Simulation summary

monoclinic ordered In0.5Al0.5P0.5Sb0.25As0.25 (Pm, No. 6); B3LYP (remark: doubtful: it includes the strain energy of another functional's geometry); energy of mixing from InAlPAs and InAlPSb in the Pm structure -10.83 meV/atom
cubic indium (Im-3m, No. 229), point defect Pb_{In}, sublattice concentration 1/32; vdW-DF-cx (remark: doubtful: it includes the strain energy of another functional's geometry); substitution energy 0.1 eV